DFT results

[rev-vdW-DF2] ScCp2Cl adsorbed on Al/Sc-terminated Al3Sc(111) precovered with 10.3 Sc per nm², simulation cell of 2.03 nm² in the surface plane (remark: this method missed its lab check on clean surfaces; the program warned about an electronic state; an adsorbed state may be short-lived; it may split as it lands): adsorption energy E_ads (negative = bound) = -3.31 eV
[rev-vdW-DF2//r2SCAN+rVV10] C2H6 on GaN(0001) with 75% of top Ga sites capped by NH2 and 25% by NH3, molecular adsorbate, areal density 0.95 nm⁻² (remark: not checked against measurements; the slab has an unscreened polarization field): adsorption energy (negative if bound) = -0.18 eV
[r2SCAN+rVV10//rev-vdW-DF2] atomic I on mixed-terminated (Ni/Si) NiSi(111) pre-dosed with 6.0 I per nm², simulation cell of 1.16 nm² in the surface plane (remark: the same calculation in rev-vdW-DF2 missed its lab check on clean surfaces; the surface itself rearranges; the layer rearranges into a higher form than its reference, and a lower one may exist): adsorption energy E_ads (negative = bound) = -1.59 eV, ΔE_ads relative to the clean surface (positive = weaker adsorption) = 1.33 eV
[optB88-vdW//rev-vdW-DF2] AlH3 on Al-terminated NiAl(100) (remark: the same calculation in rev-vdW-DF2 missed its lab check): adsorption energy E_ads (negative = bound) = -2.82 eV, energy of formation from Al(s) and H2(g) = -1.61 eV
[r2SCAN+rVV10//rev-vdW-DF2] NbI5 adsorbed on the N(CH3)2-precovered Si-terminated NbSi2(10-12) surface (3.3 N(CH3)2/nm²), simulation cell of 1.53 nm² in the surface plane (remark: the same calculation in rev-vdW-DF2 missed its lab check on clean surfaces; the search may have missed a lower arrangement of the layer): adsorption energy E_ads (negative = bound) = -2.89 eV
[optB88-vdW//rev-vdW-DF2] SiH3N(CH3)2 on Mo3Si(110) with Si termination and an I precoverage of 5.9 per nm², simulation cell of 1.35 nm² in the surface plane (remark: the same calculation in rev-vdW-DF2 missed its lab check on clean surfaces): adsorption energy E_ads (negative = bound) = -0.51 eV
[HSE06-D3//r2SCAN+rVV10] MeOH adsorbed on β-Si3N4(0001) with 6.0 Cl and 6.0 NH per nm², molecular adsorbate, areal density 0.67 nm⁻² (remark: not checked against measurements): adsorption energy (negative if bound) = -0.23 eV
[rev-vdW-DF2] IrH(PF3)4 adsorbed on Ir(111) already carrying 1.9 PF3 adsorbates per square nanometre, simulation cell of 1.61 nm² in the surface plane (remark: this method missed its lab check on clean surfaces; an adsorbed state may be short-lived; only a state on top of the layer, and a chemisorbed one may have been missed): adsorption energy E_ads (negative = bound) = -0.77 eV